{"formula": "non-crystalline Si₄O₅N₂", "case": "reaction Si-O + HF → Si-F + H-O of one molecule with one Si-O bond, one site picked for a low-lying TS, d(Si–O) = 1.64 Å, ∠Si–O–Si = 125°, attacked Si bound to 3 O + 1 N, leaving O to 2 Si", "xc": "transition-state theory on r2SCAN+rVV10", "remark": "not checked against measurements; a learned potential made the glass; the attacked bond doesn't fully break; no tunnelling or back reaction", "log10 of the attempt frequency in s⁻¹ at 900 °C, including the zero-point energy factor": 13.4}
{"formula": "Zn(CF₃)⁻ + CF₃ dissociation channel of gas-phase Zn(CF₃)₂⁻", "xc": "ωB97M-V//ωB97X-D3(BJ)", "remark": "not checked against measurements", "D(0 K) [eV]": 2.34}
{"formula": "gaseous Fe(C2H4)(CO)4⁻", "case": "doublet, in loosely held pieces, anion of: tetracarbonyl(ethylene)iron", "xc": "ωB97X-D3(BJ)", "vibrational zero-point energy [eV]": 2.305}
{"formula": "gas-phase reaction Ti(NMe2)3(dmae) → Ti(NMe2)3 + dmae", "case": "dmae: 2-dimethylaminoethoxo", "xc": "r2SCAN-D4//PBE0-D3(BJ)", "remark": "not checked against measurements", "bond dissociation energy at 298 K (as an enthalpy) [kJ mol⁻¹]": 417.6}
{"formula": "one H2 molecule on free-standing graphene with a Stone-Wales defect", "xc": "r2SCAN+rVV10", "remark": "r2SCAN+rVV10 missed its lab check on the few such cases measured", "physisorption binding energy Eb (negative for a bound state) [eV]": -0.039}
{"formula": "adlayer of atomic N on N-terminated ε-TaN(10-11)", "case": "lateral cell area: 1.12 nm²", "xc": "RPBE//rev-vdW-DF2", "remark": "not checked against measurements; the surface itself rearranges; a forced packing, past saturation", "E_form per adsorbate (mean, 11.6 nm⁻², N₂(g) reference) [eV]": 0.86}
{"formula": "CH₂CHC* → CH₂* + CHC* on Co/Si-terminated CoSi(100) with 15.4 Si/nm² preadsorbed", "case": "lateral cell area: 1.17 nm²", "xc": "harmonic transition-state theory on rev-vdW-DF2", "remark": "this method missed its lab check on clean surfaces' barriers; the surface itself rearranges; the barrier may be too high, as the path starts above the reactants' lowest state", "log10 of the site-normalized backward rate constant in s⁻¹ at unit coverages, 300 °C": -10.3}
{"formula": "Ru (0001), bare", "case": "reaction SiMe2(NMe2)2 → C6H17N2Si* + H* (by C-H scission; SiMe2(NMe2)2 = bis(dimethylamino)dimethylsilane), slab cell with a surface area of 1.01 nm²", "xc": "rev-vdW-DF2//r2SCAN+rVV10", "remark": "r2SCAN+rVV10 missed its lab check on barriers", "activation energy from the adsorbed state [eV]": 0.26, "apparent barrier (transition state vs. separated reactants) [eV]": -1.37}
{"formula": "the gas-phase reaction PH2(SMe) → PH + MeSH", "xc": "r2SCAN-D4//PBE0-D3(BJ)", "remark": "not checked against measurements; the saddle lies below the separated products; the products need a change of spin", "one-step enthalpic barrier at 298 K [kJ mol⁻¹]": 210.8}
{"formula": "amorphous SiO₂ surface bearing 4.1 OH groups per nm²", "case": "reaction O-H* + O-Hf(OMe)3* → (O)2Hf(OMe)2* + MeOH (later ligand exchange; following O-H* + Hf(OMe)4 → O-Hf(OMe)3* + MeOH; the grafted Hf is bonded to one O and two OH of the surface), lateral cell area of 1.45 nm²", "xc": "ωB97M-V//r2SCAN+rVV10", "remark": "not checked against measurements; one patch of a glass that a learned potential made", "E_rxn to fully separated products [eV]": 0.51, "ΔE(ads. products), pre-desorption reaction energy [eV]": -0.22, "desorption energy E_des (gaseous product) [eV]": 0.73}
{"formula": "Pca2₁ ZrO₂ with 6.25% Ge on the cation sites", "case": "one Zr₃₀Ge₂O₆₄ quasi-random supercell as a single-domain (001) film, equibiaxial strain of +1%, Voigt axes set with 1 on the long axis and 3 on the polarization vector counted from the fluorite structure", "xc": "r2SCAN meta-GGA", "remark": "not checked against measurements", "elastic constant C11 [GPa]": 229, "elastic constant C22 [GPa]": 358, "elastic constant C33 [GPa]": 361, "elastic constant C23 [GPa]": 125, "elastic constant C13 [GPa]": 68, "elastic constant C12 [GPa]": 84}
{"formula": "gaseous Zn(dmae)2⁻", "case": "doublet, anion of: bis(2-dimethylaminoethoxo)zinc", "xc": "ωB97X-D3(BJ)", "remark": "the ion is at best metastable", "Zn–O distance (center to ligand) [Å]": 1.997, "Zn–N distance (center to ligand) [Å]": 2.369, "N–Zn–N angle [deg]": 159, "smallest N–Zn–O bond angle [deg]": 81, "maximum N–Zn–O valence angle [deg]": 87, "O–Zn–O angle [deg]": 111}
{"formula": "N_O in amorphous In-Ga-Zn-O (In:Ga:Zn = 2:3:1)", "case": "O site originally coordinated by two Ga (1.81, 1.87 Å) and one In (2.25 Å), Fermi level at the CBM, referenced to ½N₂ and ½O₂", "xc": "HSE06 (relaxed in HSE06)", "remark": "a learned potential made the glass; not checked against measurements, and a related check on crystals missed; one site in one model", "E_form, charge state +1 [eV]": 5.67, "E_form, charge state 0 [eV]": 4.71, "E_form, charge state -1 [eV]": 3.28}
{"formula": "N_O in amorphous In-Ga-Zn-O (In:Ga:Zn = 5:1:6)", "case": "O site, original bond lengths In–O 2.03 Å, Zn–O 2.05 Å, In–O 2.09 Å, Zn–O 2.44 Å, EF at the CBM, referenced to ½N₂ and ½O₂", "xc": "r2SCAN meta-GGA", "remark": "a learned potential made the glass; not checked against measurements, and a related check on crystals missed; a single hole may be bound too weakly; one site in one model", "E_form, charge state 0 [eV]": 4.79}
{"formula": "MeSH adsorbed on bare β-Mo2N(001)", "case": "coverage 0.69 × 10¹⁴ cm⁻², molecular state", "xc": "rev-vdW-DF2", "remark": "the same calculation in r2SCAN+rVV10 missed its lab check; the surface is metastable, as it has a lower form; at best metastable, as a reacted form is lower in r2SCAN+rVV10", "ΔE_ads (negative means binding) [eV]": -1.21}
{"formula": "Pt", "sg": "Fm3̄m", "case": "isolated [110] nanowire with a diameter of 1.95 nm, made, 55-atom repeat unit, axial transport at 300 K", "xc": "RPBE on rescaled PBEsol geometries", "remark": "not checked against measurements; the k-mesh may miscount a channel", "G_ball [G₀]": 51.4, "area-normalized ballistic conductance [×10¹⁵ S/m²]": 1.28, "ballistic G/A as a fraction of the bulk value": 0.639, "(σ/τ)/(σ/τ)_bulk at equal constant τ": 0.422}